formula	space group	case	method	remark	result
Ga2Al6N6AsP	Cm, #8	+2% uniaxial strain along [100]	DFT (PBEsol)	-	strain-induced change in total energy 3.948 meV atom⁻¹; uniaxial stress (+ tensile, − compressive) 4.985 GPa
ordered InTe0.5S0.5	Ima2, #46	+1.2% biaxial strain in the (001) plane	PET-OMat-S (machine-learned potential)	-	strain-induced change in total energy 1.070 meV atom⁻¹; mean in-plane normal stress in the tension-positive convention 0.459 GPa
gallium aluminum antimonide Ga2Al5Sb7	R3m, #160	-1% biaxial strain in the (0001) plane	SevenNet-l3i5 (machine-learned potential)	-	strain-induced change in total energy 1.341 meV atom⁻¹; mean in-plane normal stress in the tension-positive convention -0.717 GPa
zirconium nickel sulfide Zr2NiS4	Cm, #8	-1.5% uniaxial strain along [010]	r2SCAN meta-GGA	-	strain-induced change in total energy 2.222 meV atom⁻¹; uniaxial stress (+ tensile, − compressive) -2.381 GPa
B8 BaO	-	-1% biaxial strain in the (10-10) plane	rigid-ion Morse (force field)	-	strain-induced change in total energy 1.305 meV atom⁻¹; mean in-plane normal stress in the tension-positive convention -1.011 GPa
In5Br4I	C2/m	+1.2% shear strain between [001] and [010]	r2SCAN meta-GGA	-	strain-induced change in total energy 0.190 meV atom⁻¹; τ_shear 0.135 GPa
LaAsO4	I41/amd	-3% biaxial strain in the (001) plane	MACE-MPA-0+D3(BJ) (machine-learned potential)	-	strain-induced change in total energy 17.00 meV atom⁻¹; mean in-plane normal stress in the tension-positive convention -6.289 GPa
copper mercury indium sulfide CuHg2InS4	Cm, #8	-3.6% biaxial strain in the (100) plane, other dimensions held	r2SCAN meta-GGA	-	strain-induced change in total energy 28.01 meV atom⁻¹; mean in-plane normal stress in the tension-positive convention -5.482 GPa
NaLa2TaO6	P21/c	+1.6% biaxial strain in the (100) plane	PET-OMat-S (machine-learned potential)	-	strain-induced change in total energy 4.322 meV atom⁻¹; mean in-plane normal stress in the tension-positive convention 2.893 GPa
indium sulfide In6S7	P2_1/m, #11	-1.5% biaxial strain in the (010) plane	DFT (PBEsol)	-	strain-induced change in total energy 2.934 meV atom⁻¹; mean in-plane normal stress in the tension-positive convention -1.307 GPa
Ca3Cu2O4Cl2	I4/mmm	-1% biaxial strain in the (100) plane	PET-OMat-S (machine-learned potential)	-	strain-induced change in total energy 1.041 meV atom⁻¹; mean in-plane normal stress in the tension-positive convention -1.150 GPa
potassium barium bismuth oxide KBa2BiO5	Immm, #71	-0.5% biaxial strain in the (010) plane	SG4	-	strain-induced change in total energy 0.599 meV atom⁻¹; mean in-plane normal stress in the tension-positive convention -0.856 GPa
Pb2SeS	P4/mmm	-0.75% biaxial strain in the (001) plane	r2SCAN meta-GGA	-	strain-induced change in total energy 1.504 meV atom⁻¹; mean in-plane normal stress in the tension-positive convention -1.120 GPa
In2Si2O7	Fd-3m	+1% biaxial strain in the (001) plane	GAM	-	strain-induced change in total energy 2.296 meV atom⁻¹; mean in-plane normal stress in the tension-positive convention 4.239 GPa
MoPtGa intermetallic	Cmmm, #65	+1% uniaxial strain along [100]	PET-OMat-S (machine-learned potential)	-	strain-induced change in total energy 0.273 meV atom⁻¹; uniaxial stress (+ tensile, − compressive) 0.471 GPa
LiNbO3-type ZnSnO3	-	+1.2% uniaxial strain along [1-100]	PET-OMat-S (machine-learned potential)	-	strain-induced change in total energy 1.061 meV atom⁻¹; uniaxial stress (+ tensile, − compressive) 2.424 GPa
potassium gold copper selenide K2AuCuSe2	C2/m, #12	+1.5% biaxial strain in the (010) plane, other dimensions held	MACE-MPA-0 (machine-learned potential)	-	strain-induced change in total energy 2.173 meV atom⁻¹; mean in-plane normal stress in the tension-positive convention 0.682 GPa
Sc2Pd2Pb intermetallic	P4/mbm, #127	+3% biaxial strain in the (110) plane, other dimensions held	PET-OMAD-S (machine-learned potential)	-	strain-induced change in total energy 20.88 meV atom⁻¹; mean in-plane normal stress in the tension-positive convention 5.443 GPa
magnesium zinc oxide MgZn2O3	I-4m2, #119	-1% biaxial strain in the (110) plane	DFT-LDA	-	strain-induced change in total energy 0.749 meV atom⁻¹; mean in-plane normal stress in the tension-positive convention -1.056 GPa
β-Bi2O3	-	-0.5% biaxial strain in the (001) plane	PET-OMAD-S (machine-learned potential)	-	strain-induced change in total energy 0.168 meV atom⁻¹; mean in-plane normal stress in the tension-positive convention -0.348 GPa
CoRu5Sn6 intermetallic	C2/m, #12	-1.2% biaxial strain in the (001) plane	r2SCAN meta-GGA	doubtful	strain-induced change in total energy 3.670 meV atom⁻¹; mean in-plane normal stress in the tension-positive convention -2.498 GPa
sodium calcium iridium hydride NaCaIrH6	P4/nmm, #129	+1.6% biaxial strain in the (001) plane, other dimensions held	MS-B86bl	-	strain-induced change in total energy 1.335 meV atom⁻¹; mean in-plane normal stress in the tension-positive convention 1.452 GPa
indium lead iron chloride In2PbFeCl6	R-3, #148	-0.8% uniaxial strain along [11-20]	DFT (PBEsol)	doubtful: the cell may not be fully relaxed	strain-induced change in total energy 0.109 meV atom⁻¹; uniaxial stress (+ tensile, − compressive) -0.089 GPa
Ag2ZnGa2S5	Cm	-1.5% biaxial strain in the (001) plane, other dimensions held	PET-MAD-S 1.6 (machine-learned potential)	-	strain-induced change in total energy 4.244 meV atom⁻¹; mean in-plane normal stress in the tension-positive convention -2.216 GPa
MgSc2GeN4	I-42m	-1% uniaxial strain along [100]	r2SCAN meta-GGA	-	strain-induced change in total energy 0.389 meV atom⁻¹; uniaxial stress (+ tensile, − compressive) -0.843 GPa
C18H12Br4	P-1, #2	+2.4% biaxial strain in the (001) plane, other dimensions held	PET-OMAD-S+D3(BJ) (machine-learned potential)	-	strain-induced change in total energy 0.906 meV atom⁻¹; mean in-plane normal stress in the tension-positive convention 0.459 GPa
strontium magnesium palladium antimonide Sr2MgPd4Sb3	P-4m2, #115	+1.2% biaxial strain in the (100) plane	PET-MAD-S 1.6 (machine-learned potential)	-	strain-induced change in total energy 2.710 meV atom⁻¹; mean in-plane normal stress in the tension-positive convention 1.573 GPa
indium sulfide In3S4	Fd-3m, #227	-1% biaxial strain in the (001) plane	SevenNet-0 (machine-learned potential)	-	strain-induced change in total energy 0.317 meV atom⁻¹; mean in-plane normal stress in the tension-positive convention -0.208 GPa
potassium sodium yttrium chloride K2NaYCl6	R-3, #148	-3% biaxial strain in the (0001) plane	SevenNet-0 (machine-learned potential)	-	strain-induced change in total energy 5.392 meV atom⁻¹; mean in-plane normal stress in the tension-positive convention -0.914 GPa
ordered Hf0.75Zr0.25O2	I-42m, #121	-2% biaxial strain in the (001) plane	r2SCAN meta-GGA	-	strain-induced change in total energy 17.30 meV atom⁻¹; mean in-plane normal stress in the tension-positive convention -12.77 GPa
cesium lead indium chloride CsPbInCl6	P312, #149	+0.75% biaxial strain in the (0001) plane	DFT (PBEsol)	-	strain-induced change in total energy 0.306 meV atom⁻¹; mean in-plane normal stress in the tension-positive convention 0.197 GPa
manganese rhodium tungsten oxide MnRh2WO8	Cmmm, #65	-2.4% biaxial strain in the (100) plane	PET-OMat-S (machine-learned potential)	-	strain-induced change in total energy 19.64 meV atom⁻¹; mean in-plane normal stress in the tension-positive convention -11.74 GPa